Calculated properties

| Crystal | Space group | Case | Method | Remark | Result |
|---|---|---|---|---|---|
| formation of Ru(SiH2Cl)Cl3(CO)2 from RuCl2(CO)2 and SiH2Cl2 by gas-phase oxidative addition | - | - | transition-state theory with Eckart tunneling on PBE0-D3(BJ)//ωB97X-D3(BJ) (ωB97X-V for some structures) | the same calculation in ωB97M-V missed its lab check on rates; a lower saddle may exist; needs a change of spin, so may be far slower; may be far slower at low pressure; a path in another spin may be far faster | log10 of the high-pressure rate constant k_∞ (cm³ molecule⁻¹ s⁻¹) on the triplet potential energy surface at T = 100 °C -35.2; log10 of the high-pressure rate constant k_∞ (cm³ molecule⁻¹ s⁻¹) on the triplet potential energy surface at T = 200 °C -30.8; log10 of the high-pressure rate constant k_∞ (cm³ molecule⁻¹ s⁻¹) on the triplet potential energy surface at T = 300 °C -27.8; log10 of the high-pressure rate constant k_∞ (cm³ molecule⁻¹ s⁻¹) on the triplet potential energy surface at T = 400 °C -25.8 |
| polar orthorhombic Hf0.25Zr0.75O2 (space group 29) with cation-site La at 12.5% and compensating O vacancies on 3.12% of the O sublattice | - | fully relaxed, single Zr21Hf7La4O62 SQS | r2SCAN+rVV10 | not checked against measurements; the polar phase is strongly distorted | a 5.266 Å; b-axis length 5.130 Å; c 5.186 Å |
| hafnium oxide (HfO2) | - | Hf recoil, m-phase baddeleyite, axes a < b < c, monoclinic angle 99°, bound to 7 O, 192-atom cell, 0 K, struck atom sent about 3° off [001], 31° away from pointing at a bonded neighbour, with an impact parameter of 1.1 Å relative to the O atom 1.8 Å in front | r2SCAN molecular dynamics | this method missed its lab check in oxides; from the kinematics of one head-on collision with a free atom | kinematic threshold energy E_th of incident Xe ions for any lasting lattice damage 38.3 eV; minimum incident electron energy to transfer the threshold displacement energy (any surviving defect) 1320 keV |
| amorphous InGaZnO4 with 6.9 OH per nm² | - | band of the Hf-Cl stretch of Cl bonded to Hf (the higher in wavenumber of 2 such; one mode per cell) at the reacting site before the step O-H* + O-HfCl3* → (O)2HfCl2* + HCl (earlier: HfCl4 binds at O-H and loses Cl as HCl), 1.2 nm² cell | rev-vdW-DF2 | not checked against measurements; one small patch, and a learned potential made the glass | IR intensity per cell with the field normal to the surface 21 km/mol |
| H2O2/Si(111):Cl, with each top-layer Si bonded to a single Cl | - | not dissociated, surface concentration 0.87E14 cm-2 | rev-vdW-DF2//r2SCAN+rVV10 | not checked against measurements; at best metastable, as a reacted form is lower in r2SCAN+rVV10 | E_ads (negative for stable adsorption) -0.16 eV |
| amorphous In-Zn-O with In:Zn = 5:1 | - | Zn atom (bonded to 4 O; 3.72 Å from the defect) at interstitial H (charge -1; as H on metal; nearest metals In at 1.9 Å, In at 1.9 Å, In at 3.2 Å, In at 3.2 Å and In at 3.5 Å) | DFT-r2SCAN | such values missed their lab check; a learned potential made the glass; usually not the lowest form at this charge; includes a lasting rearrangement of the glass; the sign means little, as η is near 1 | ⁶⁷Zn quadrupole coupling C_Q (eQV_zz/h) 21.3 MHz; η (EFG) 1 |
| reaction Al(N(CH3)2)* → Al* + N(CH3)2* on Al/Rh-terminated RhAl(110) precovered with 5.9 P per nm² | - | surface cell area 1.01 nm² | optB88-vdW//rev-vdW-DF2 | the same calculation in rev-vdW-DF2 missed its lab check on clean surfaces' barriers; the barrier may be too high, as the path starts above the reactants' lowest state; the surface itself rearranges | change in apparent activation energy relative to the clean surface, both measured from the gas phase -0.22 eV |
| diamond-cubic Ge | Fd-3m | S on Ge's site next to interstitial F, net spin 1 μB at charge 0 and 0 μB at charge -1 | DD-r2SCAN | one charge is never the lowest (negative U); it has rearranged away from the named sites; one vibration describes it poorly; from an extrapolated curve; such barriers missed their lab check, and real ones can be far lower | nonradiative electron capture barrier in the Marcus approximation, charge state 0 before capture 0.05 eV; classical hole trapping barrier from configuration-coordinate potential energy curves, defect charge -1 before capture 0.04 eV; Marcus hole-capture barrier, q = -1 0.03 eV |
| α-cristobalite SiO2(101) with 4.9 single silanols per nm² | - | surface O atom (bonded to Si, and to Fe of the adsorbate; accepting an H bond from O; 0.5 Å below the adsorbate-free surface's top heavy atom) beside the adsorbed product of the step O-Fe(C5H5)* + O3 → O-Fe(C5H5O3)* (earlier: FeCp2 binds at O-H and loses Cp as CpH), coverage 0.61 per nm² | HSE06 ΔSCF on r2SCAN+rVV10 geometries | its lab check passed, but had no case like this; the product may have lower forms; less sure, as electrons probably drifted into a level that the hole pulls down | O 1s binding energy (referenced to the vacuum level of the adsorbate-free surface, calibrated to one measured line) 536.10 eV; O 1s relative binding energy (substrate line set to zero) -1.85 eV |
| amorphous In-Ga-O with In:Ga = 3:1 | - | In atom (bonded to 6 O; 2.77 Å from the defect) at interstitial H (charge -1; as a hydroxyl; nearest metals Ga at 2.3 Å, In at 2.6 Å, In at 2.8 Å, Ga at 3.0 Å and In at 3.3 Å) | HSE06 on r2SCAN geometries | such values missed their lab check, which had only other elements; a learned potential made the glass; the structure isn't a minimum in HSE06; it may ionize in a larger cell; metals trap two of the electrons, and in HSE06 such forms are almost never as stable as charge +1; includes a lasting rearrangement of the glass | nuclear quadrupole interaction constant C_Q(¹¹⁵In) -194 MHz |
| wurtzite gallium nitride | - | nearest-neighbor F_i–In_Ga pair, charge -1, atom: In with 4 N at 2.12 to 2.13 Å and 1 F at 2.48 Å, part of the defect | HSE06 ΔSCF on r2SCAN geometries | such values missed their lab check, which had only other elements | In 3d core-level shift with respect to In_Ga in the 0 charge state -0.39 eV |
| Si3H8* → SiH3SiHSiH3* + H* on CsCl-type RuSi(110), Ru/Si termination, 3.1 PF3 per nm² precoverage | - | surface cell area 0.97 nm² | rev-vdW-DF2 | - | transition-state Si–H bond length for the bond being broken 2.17 Å; imaginary frequency of the transition state (magnitude, rigid slab) 852 cm⁻¹; q_Bader(ads) at the TS 0.11 e; E_ZPE(TS) − E_ZPE(IS) -0.09 eV |
| rutile tin dioxide | P42/mnm, No. 136 | Hg_Sn center, charge 0, spin 1, about D2h symmetry, nucleus: O with 3 Sn at 2.06 to 2.07 Å, 4.68 Å from the atom with the most spin, mean of 2 alike | r2SCAN on HSE06 geometries | in a test radical the isotropic part was over 25% off the all-electron value | a_iso(¹⁷O) -6.04 MHz; A_dip(¹⁷O) (A∥ = A_iso + 2A_dip) -2.58 MHz |
| ditungsten nitride (W2N) | I41/amd, No. 141 | Si_N center | RPBE on r2SCAN geometries | not checked against measurements; the host's order may not be its lowest | solution energy of Si relative to bulk Si and N2 3.78 eV |
| reaction MoO2(acac)2* → MoO2(acac)* + acac* on Mo(321) precovered with 9.0 NH per nm² | - | 1.67 nm² cell, acac: acetylacetonate | r2SCAN+rVV10//rev-vdW-DF2 | the same calculation in rev-vdW-DF2 missed its lab check on clean surfaces' barriers; the layer rearranges into a higher form than its reference, and a lower one may exist; the barrier may be far too high, as the path may not begin at the reactant's lowest pose; the surface itself rearranges; the search may have missed a lower arrangement of the layer; only an estimate, as no saddle converged | activation energy from the adsorbed reactant 1.40 eV |
| uncovered InP(110) | - | band of the antisymmetric C-H stretch of CH3 bonded to N (the higher in wavenumber of 2 such; 2 modes per cell) at the reacting site after the step SiMe3(NMe2) → SiMe3* + NMe2*, cell area 1.5 nm² | r2SCAN+rVV10 | the product may have lower forms | harmonic wavenumber of the lowest mode in the band 3036 cm⁻¹; harmonic frequency ω of the band's highest-frequency mode 3045 cm⁻¹ |
| hydroxylated monoclinic ZrO2(-111), with 4.5 bridging OH per nm² | - | band of the Zr-O stretch of O bonded to Hf and Zr (mixed with the antisymmetric Zr-O stretch of O bonded to Hf and three Zr; the lower in wavenumber of 2 such; one mode per cell) at the reacting site after the step O-H* + O-HfCl3* → (O)2HfCl2* + HCl (earlier: HfCl4 binds at O-H and loses Cl as HCl), 1.3 nm² cell | DFT-PBEsol | the product may have lower forms | average length of the bonds undergoing the stretching vibration 1.938 Å |
| surface reaction AlH(CH3)2(ads) → Al(CH3)2(ads) + H(ads) on Al/Ni-terminated NiAl(110) initially covered with 7.5 Cl adatoms per nm² | - | surface cell area 0.94 nm² | harmonic transition-state theory on RPBE//rev-vdW-DF2 | the saddle has no imaginary mode on a rigid slab; the saddle is mainly another motion than the bond's breaking | log10 of the reactive sticking probability at 300 °C, assuming no blocking by the layer -3.5 |
| titanium monosilicide (TiSi) | Pnma, No. 62 | Ca_Ti center | DFT-r2SCAN | - | partial charge on calcium from Bader analysis 1.14 e; local magnetic moment on Ca 0 Bohr magnetons; defect relaxation volume 12.5 Å3; minimum Ca-Si distance 2.66 Å; minimum Ca-Ti distance 3.21 Å |
| HF2⁻ cleavage of the Si–H bond of SiH2(NH2)–H in water, a hydrogen-rich nitride or polysilazane cluster model | - | 3 additional explicit H₂O, etchant at 1 mol L⁻¹, associative reaction path | ωB97M-V/C-PCM//B3LYP-D4 | this method missed its lab check | G(reactant complex) − G(separated reactants) at 25 °C 43.8 kJ/mol; free energy of the Si–F bond-forming transition state TS1 relative to the isolated reactants at 25 °C 50.0 kJ/mol; relative Gibbs energy of intermediate 1 (adduct, 25 °C, separated reactants = 0) -24.4 kJ/mol; G(TS2) − ΣG(isolated reactants) for the Si–F bond-forming step at 25 °C 10.9 kJ/mol; ΔG of the second intermediate vs. separated reactants (adduct, 25 °C) -9.7 kJ/mol; Gibbs free energy of TS3 (Si-H bond cleavage) relative to the separated reactants at 25 °C 38.1 kJ/mol |
| aqueous reaction Sn(OH)3-NHSn(OH)3 + F⁻ (Sn–N cleavage, cluster model of an oxidized Sn nitride surface) | - | 3 additional explicit water molecules, 1 M etchant, pathway in which the metal first binds the incoming group | ωB97M-V/C-PCM//B3LYP-D4 | this method missed its lab check; the metal has fewer neighbors than in many solids, so may react far more easily than its film; the metal may hold too few waters; ωB97M-V's barriers on metals are below measured ones; forms with a further bridge, which can be much lower, were left out | log10 of the Eyring rate constant per bond (s⁻¹) at 25 °C and 1 M etchant 1.9 |
| gaseous Ni(EtCp)(SiH3) | - | - | PBE0-D3(BJ)//ωB97X-D3(BJ) | the singlet is spin-contaminated, so the true gap may be twice this | S–T gap (E_singlet − E_triplet) 35.2 kJ/mol |
| Al(CH3)2 on RuAl(100), Al-terminated, precovered with acac (2.5 nm⁻²) | - | 1.61 nm² cell, acac: acetylacetonate | rev-vdW-DF2 | this method missed its lab check on clean surfaces; the clean surface's cell may differ in width | change in adsorbate binding energy from the clean surface (positive = weakened, negative = strengthened) -0.28 eV |
| gaseous ZnMe(NCO) | - | name: (isocyanato)(methyl)zinc | G0W0@ωB97X-D3(BJ)//ωB97X-D3(BJ) | not checked against measurements | binding energy of occupied level 2 counted down from the HOMO, degenerate levels counted once 11.4 eV; binding energy of occupied level 3 counted down from the HOMO, degenerate levels counted once 14.3 eV; binding energy of occupied level 4 counted down from the HOMO, degenerate levels counted once 15.2 eV; binding energy of occupied level 5 counted down from the HOMO, degenerate levels counted once 15.2 eV; binding energy of occupied level 6 counted down from the HOMO, degenerate levels counted once 15.2 eV; binding energy of occupied level 7 counted down from the HOMO, degenerate levels counted once 16.7 eV |
| O adatom on the Rh(211) surface with an initial CH2CHCH2 areal density of 2.8 nm⁻² | - | surface cell area 1.07 nm² | r2SCAN+rVV10//rev-vdW-DF2 | the same calculation in rev-vdW-DF2 missed its lab check on clean surfaces; the layer rearranges into a higher form than its reference, and a lower one may exist; the slab's lower magnetic state isn't used | formation energy relative to H2O(g) and H2(g) 0.44 eV; change in adsorbate binding energy from the clean surface (positive = weakened, negative = strengthened) 0.33 eV |
| amorphous In-Ga-O with In:Ga = 2:1 | - | In atom (with a share of the trapped electrons; neighbours O at 2.06, 2.11 and 2.13 Å; nearest metal Ga at 2.64 Å; 5.34 Å from the defect) at interstitial H (charge -1; as a hydroxyl; nearest metals In at 2.5 Å, In at 2.7 Å, In at 2.7 Å, In at 2.7 Å and In at 2.8 Å) | LAK on r2SCAN geometries | such values missed their lab check, which had only other elements; a learned potential made the glass; metals trap two of the electrons, and in HSE06 such forms are almost never as stable as charge +1; includes a lasting rearrangement of the glass | nuclear quadrupole interaction constant C_Q(¹¹⁵In) 355 MHz; η (EFG) 0.13 |
| Pt substituted for one Si atom 0.3 Å below the Si-terminated C49-TiSi2(021) surface | - | a < c < b setting | r2SCAN+rVV10 on rescaled rev-vdW-DF2 geometries | the same calculation in rev-vdW-DF2 missed its lab check on pure metals; the real surface would probably be partly covered by its own adatoms | reaction energy ΔE for host + Pt(s) → Pt-substituted host + Si(s) -0.49 eV; segregation energy ΔE_seg referenced to a like site 5.1 Å beneath the surface (negative values favour this site) -0.19 eV |
| Hf0.5Zr0.5O2:(Ba,W) in the polar Pca2₁ phase, on 6.25% and 6.25% of cation sites respectively | - | fully relaxed, single Hf14Zr14Ba2W2O64 SQS | r2SCAN+rVV10 | not checked against measurements | a 5.313 Å; b-axis length 5.098 Å; c 5.124 Å |
| C on O's site with added H near the interface of amorphous HfO2 on amorphous InGaZnO4 | - | 3.1 Å into the amorphous InGaZnO4 from interface 1 | DFT-HSE06 | one site in one model; the passivant doesn't stay bonded at the defect; its depth differs with its charge | net spin magnetic moment in charge state +6 1 Bohr magnetons; largest Hirshfeld-projected spin on any one atom, an C atom, charge state +6 0.52 Bohr magnetons |
| NbN(100) from a bare start, with 2.6 N per nm² substituted, each by 3 F | - | removal of one surface atom as NbF(g), 0.78 nm² surface cell | RPBE//r2SCAN+rVV10 | not checked against measurements; an upper bound | removal energy at the easiest site found, with any ligands taken from the surface 6.36 eV |
| clean (110) surface of InAs | - | C atom (in C6H14N; bonded to H, N and 2 C; one of 2 alike) of the adsorbed product of the step SiH3(NiPr2) → SiH3* + NiPr2*, coverage 0.64 × 10¹⁴ cm⁻² | r2SCAN ΔSCF on r2SCAN+rVV10 geometries | not checked against measurements; the product may have lower forms | core-level C 1s binding-energy shift (relative to C bonded to H, N and 2 C in gaseous SiH3(NiPr2)) -1.65 eV; initial-state part of the C 1s shift (relative to C bonded to H, N and 2 C in gaseous SiH3(NiPr2)) -0.20 eV; final-state (screening) part of the C 1s shift (relative to C bonded to H, N and 2 C in gaseous SiH3(NiPr2)) -1.45 eV |
| O vacancy plus H close to the interface between monoclinic-phase HfO2(001) and amorphous SiO2 | - | 5.9 Å from interface 1 in m-HfO2 | DFT-HSE06 | one site in one model; not checked against measurements | passivation reaction energy (negative if exothermic) exchanging atoms with H2 molecules (Fermi level at mid-gap of monoclinic HfO2) -0.78 eV |